First-principles data

| Compound | Space group | Case | Functional | Remark | Isotropic ⁶³Cu hyperfine coupling a [MHz] |
|---|---|---|---|---|---|
| alpha-Al2O3 | R-3c | Ca on Al's site next to interstitial Cu, charge +1, spin 1/2, about C1 symmetry, nucleus: Cu with 6 O at 1.86 to 2.03 Å and 2 Al at 2.23 to 2.27 Å, part of the defect and with the most spin | DD-PBE0 on HSE06 geometries | transition-metal guests' couplings missed their lab check; much of the isotropic part may be the PAW potential's error; the orbital term is left out, and may be large | -214 |